clean InAs(110) surface, surface As atom (bonded to H and 3 In; 0.4 Å below the adsorbate-free surface's top heavy atom) beside the adsorbed product of the step H2O → OH* + H* (H2O dissociates at a bond to H), surface coverage 0.64 nm⁻²; r2SCAN on r2SCAN+rVV10 geometries (remark: the product may have lower forms); ground-state Bader charge of As: -0.34 e; q_Bader(As) with the core hole (hole charge included): -0.39 e